DFT results

crystal, case, theory, distance between Mg and its 3 nearest O neighbours [angstrom], radial force constant k_r between Mg and each of its 3 nearest O neighbours [eV/Å²], d(Mg–O) for the 4th–6th nearest O atoms [angstrom], radial spring constant between magnesium and the 4th to 6th closest oxygen atoms [eV/Å²]
corundum (Al2O3), "substitutional Mg impurity at the Al site (Mg_{Al}), in the q = -1 charge state", DFT (r2SCAN), 1.95, 6.8, 2.08, 1.8